DFT results

Pd5InSe (space group P4/mmm, No. 123) was studied in vdW-DF, where its calculated band gap equals 0.00 eV.
Within DFT-PBEsol, Hf3ZrCN2 (space group R3m, No. 160) is found to have a calculated band gap of 0.00 eV.
Within DFT-HSE06, MgY2CoO6 (space group R-3, No. 148) (remark: doubtful) is found to have a calculated band gap of 2.63 eV.
Within DFT-r2SCAN, the Sc3Ga4Ge2 (10-10) surface (space group P-62m, No. 189) (thickness t = 5.9 Å) is found to have a calculated band gap of 0.00 eV.